reaction Mo(CH2CHCH2)Cp(CO)2* → Mo(CH2CHCH2)(CO)2* + (Cp)* on Mo(110) precovered with 4.6 H per nm², simulation cell of 1.75 nm² in the surface plane | r2SCAN+rVV10//rev-vdW-DF2 (remark: the same calculation in rev-vdW-DF2 missed its lab check on clean surfaces' barriers; DFT didn't follow the whole path; the clean surface's value is doubtful) | change in transition-state energy from the clean surface, with both energies relative to the gas 0.41 eV
*CO2 → *CO + *O on Ru(0001) predosed with oxygen to 9.8 atoms nm⁻², simulation cell of 1.02 nm² in the surface plane | RPBE//rev-vdW-DF2 (remark: it binds differently on the clean surface) | change in transition-state energy from the clean surface, with both energies relative to the gas 0.94 eV
ZnCl2(ads) → ZnCl(ads) + Cl(ads) on Rh(111) at a Zn precoverage of 11.9 nm⁻², simulation cell of 1.01 nm² in the surface plane | r2SCAN+rVV10//rev-vdW-DF2 (remark: the same calculation in rev-vdW-DF2 missed its lab check on clean surfaces' barriers; the surface itself rearranges; the slab's lower magnetic state isn't used; the clean surface's value is doubtful; the top lies below the separated reactants or products) | change in transition-state energy from the clean surface, with both energies relative to the gas -1.28 eV
reaction H2* + Cl* → HCl* + H* on Ir(111) precovered with 5.8 I per nm², simulation cell of 1.03 nm² in the surface plane | optB88-vdW//rev-vdW-DF2 (remark: the same calculation in rev-vdW-DF2 missed its lab check on clean surfaces' barriers; it binds differently on the clean surface; the clean surface's value is doubtful) | change in transition-state energy from the clean surface, with both energies relative to the gas 0.41 eV